1. Gd3(SeO3)4F [P63mc]: r2SCAN effective mass of conduction electrons within the a–b plane 7.7 m_0, electron effective mass along [001] 24 m_0